Calculated properties

NbF4 in I4/mmm was studied in r2SCAN+rVV10, where its root-mean-square displacement of Nb along one axis at 0 K equals 0.036 Å and its root-mean-square displacement of F along one axis at 0 K equals 0.070 Å. rhombohedral GaGeS in R-3m was studied in r2SCAN+rVV10, where its root-mean-square displacement of Ga along one axis at 0 K equals 0.045 Å, its root-mean-square displacement of Ge along one axis at 0 K equals 0.043 Å and its root-mean-square displacement of S along one axis at 0 K equals 0.053 Å. monoclinic Al4CdO7 in C2/c was studied in DFT-r2SCAN, where its root-mean-square displacement of Cd along one axis at 0 K equals 0.037 Å, its root-mean-square displacement of Al along one axis at 0 K equals 0.044 Å and its root-mean-square displacement of O along one axis at 0 K equals 0.056 Å. DyNiB4 in I4/mmm was studied in DFT-r2SCAN, where its root-mean-square displacement of Dy along one axis at 0 K equals 0.030 Å, its root-mean-square displacement of Ni along one axis at 0 K equals 0.037 Å and its root-mean-square displacement of B along one axis at 0 K equals 0.054 Å.